Simulation summary

When CB electrons in SrZnCl4 (space group I4_1/a) is calculated with r²SCAN + spin-orbit coupling, the thermopower S with 1e+18 carriers/cm³ at 300 K is -390 uV/K, the thermopower S with 1e+19 carriers/cm³ at 300 K is -202 uV/K, the thermopower S with 1e+20 carriers/cm³ at 300 K is -95 uV/K and the thermopower S with 1e+21 carriers/cm³ at 300 K is -59 uV/K. We ran DFT-r2SCAN on LaYZn2Ge2 (space group P6_3/mmc) and found that its plasma frequency along the a axis is 2.5 eV and its plasma frequency ω_p along c is 1.8 eV. When CaMgIn4S8 (space group R3m) is calculated with DFT-r2SCAN, the C11 is 101 GPa, the C12 is 57.1 GPa, the C13 is 47.7 GPa, the C33 is 96.7 GPa, the C44 is 14.6 GPa and the C14 is 10.2 GPa. We ran DFT-r2SCAN on ordered Ga0.5Al0.5PO4 (space group C2) and found that its frequency of the highest polar LO mode is 1237 cm⁻¹.